DFT results

r²SCAN+U+rVV10 gives Rb₂CrSnBr₆ (I4/mmm) an average QTAIM charge of Rb of 0.89 e, an average QTAIM charge of Cr of 1.25 e, an average QTAIM charge of Sn of 1.22 e and an average QTAIM charge of Br of -0.71 e. r2SCAN gives Ca₆Sn₂O (Fm-3m) an average QTAIM charge of Ca of 1.29 e, an average QTAIM charge of Sn of -2.59 e and an average QTAIM charge of O of -1.57 e.